Simulation summary

PBE predicts that ordered Sn0.25Si0.75 (space group No. 160) has a volume of 24.0 Å³ per atom.
PBEsol predicts that Mn2CoNi (space group No. 123) has a volume of 11.5 Å³ per atom.